According to ωB97M-V//ωB97X-D3(BJ), the reaction SbOBr2(g) + e⁻ → SbOBr⁺(g) + Br(g) + 2e⁻ (remark: not checked against measurements) has a thermochemical onset at 0 K of 10.92 eV.
According to ωB97M-V//ωB97X-D3(BJ), the gas-phase ion-pair formation e⁻ + GeMe3(OPh) → GeMe3⁺ + OPh⁻ + e⁻ (remark: not checked against measurements) has a thermochemical onset at 0 K of 7.40 eV.
At the CCSD(T)//ωB97X-D3(BJ) level, the gas-phase dissociative electron attachment e⁻ + WO2(OMe) → WO(OMe)⁻ + O (remark: not checked against measurements; a ground state's spin is unsure) shows a thermochemical onset at 0 K of 5.79 eV.
According to PBE0-D3(BJ)//ωB97X-D3(BJ), the gas-phase reaction e + HfCl3(O2CH) → HfCl2(O2CH) + Cl⁺ + 2e (remark: not checked against measurements) has a thermochemical onset at 0 K of 18.10 eV.